DFT results

Task: estimate the DFT-r2SCAN result for Hf2Ni2InBi in I-42d.
Answer: theoretical bandgap 0.41 eV

Q: What does DFT-r2SCAN give for tetragonal ZrPd$_5$Al$_4$ in P4/mmm?
A: The E$_{form}$ is -0.85 eV per atom.

Task: estimate the r2SCAN+U+rVV10 result for cesium molybdenum bromide (CsMoBr6) in #15.
Answer: electron effective mass for density of states calculations 1.4 m₀, N$_C$ (300 K) 4e+19 per cm³, spacing of the two lowest conduction bands in the spin channel of the CBM 0.00 eV, energy separation to the opposite-spin conduction band minimum 1.50 eV, hole effective mass 2.7 m₀ and valence-band density-of-states effective mass 2.0 m₀

Task: estimate the DFT-HSE06 result for monoclinic AcPO$_4$ in P2$_1$/c.
Answer: theoretical minimum direct band gap 7.60 eV, theoretical E$_g$ (with SOC) 7.48 eV and theoretical SOC-corrected minimum direct gap 7.61 eV